- β1-NiZn: DFT-LDA density of states within about 0.2 eV of the Fermi level 0.295 states/eV per atom
- HfSnSe2Te2, sheet: r2SCAN meta-GGA density of states within about 0.2 eV of the Fermi level 0.227 states/eV per atom
- PdIrAl4 [P4/mmm]: GGA-PBE density of states within about 0.2 eV of the Fermi level 0.431 states/eV per atom
- C15 CeMg₂ [Fd3̄m]: GGA-PBE density of states within about 0.2 eV of the Fermi level 2.988 states/eV per atom, spin polarisation near the Fermi level 68.85 %, largest spin moment on one atom 0.795 μB
- NiTaO4 [Cmmm]: r2SCAN meta-GGA density of states within about 0.2 eV of the Fermi level 0.265 states/eV per atom, spin polarisation near the Fermi level 26.48 %, largest spin moment on one atom 1.054 μB
- Hf2ZrRuN4 [Pmmm]: GGA-PBEsol density of states within about 0.2 eV of the Fermi level 0.343 states/eV per atom
- orthorhombic In₂AlNAs₂ [Imm2]: SCAN density of states within about 0.2 eV of the Fermi level 0.051 states/eV per atom
- NaCl-type indium(III) phosphide: GGA-PBEsol density of states within about 0.2 eV of the Fermi level 0.529 states/eV per atom, mean Fermi velocity 7.455 10⁵ m/s
- tetragonal VMoCo₂Si₂ [P4̄m2], at 3 GPa: GGA-PBE (remark: doubtful) density of states within about 0.2 eV of the Fermi level 0.943 states/eV per atom
- W2Mo2STe7, sheet, +1.5% biaxial strain in its plane: DFT-LDA density of states within about 0.2 eV of the Fermi level 0.311 states/eV per atom
- tetragonal ordered Ni₃Ge₀.₅Si₀.₅ [P4/mmm], +2% uniaxial strain along [001]: PW91 (remark: doubtful) density of states within about 0.2 eV of the Fermi level 0.481 states/eV per atom
- monoclinic PtWSe₄ [P2/m], at 2 GPa: rev-vdW-DF2 density of states within about 0.2 eV of the Fermi level 0.547 states/eV per atom